Computed values

Calculations on the thermal ALD cycle Rh(CH₂CHCH₂)(CO)₂ / purge / H₂ / purge for Rh on Rh(211) (doses: 10 Pa for 2 s then 100 Pa for 10 s, with 5 s purges) with a mean-field microkinetic model on RPBE//rev-vdW-DF2 (worse than guessing on published processes) (remark: this model missed its lab check; every site acts as a step edge in the model; the precursor already loosens a ligand as it lands; the model has no sink for the precursor's carbon, so any that stays limits growth; no sign that the precursor is stable; the window has gaps) yield a highest temperature of the ALD window, scanned from 50 to 400 °C of 400 °C.